First-principles data

Formula  Symmetry  Case  Functional  Remark  Result
monoclinic IrSb₂  P2₁/c  Te_Sb defect, Wyckoff position 4e at (0.16, 0.64, 0.32)  r²SCAN with HSE06 band edges  further charges may be stable  transition level above valence band (+1/-1) 0.55 eV; transition level below conduction band (+1/-1) 0.21 eV
orthorhombic MnS₅Sr₂Zr  Cmc2₁  (010) surface plane, outermost layer a half layer of S, subsurface MnS  r²SCAN  -  moment within spheres of topmost atoms (Mn) 4.04 μB
β-Ga₂O₃  C2/m  Cr_Ga defect, lattice site 4i, frac. coords [0.34, 0, 0.19]  r²SCAN with HSE06 band edges  -  unpaired electrons (charge +2) 1; unpaired electrons (charge +1) 2; unpaired electrons (charge 0) 3
tetragonal CaSe₂Sr  P4/nmm  v_Ca defect  r²SCAN+rVV10 with HSE06 band edges  -  unpaired electrons (charge +2) 0.00; unpaired electrons (charge -1) 1; unpaired electrons (charge -2) 0.00
orthorhombic Al₆O₁₁Sr₂  Pnnm  neutral v_O defect, 8h site at (0.0, 0.65, 0.32), O-rich conditions  r²SCAN  -  formation energy 6.42 eV
bixbyite In₂O₃  -  C_O-Ga_In  r²SCAN  C_O–Ga_In(+6) may not be converged  transition level above valence band (+6/+4) 0.72 eV
rhombohedral Ag₂Br₆Te  R-3  -  r²SCAN+rVV10  -  theoretical least direct gap with spin-orbit coupling 1.95 eV
K3GeO3(NH2)  P-1  (010) surface, ending in K over H  r²SCAN  -  surface energy 0.37 J/m²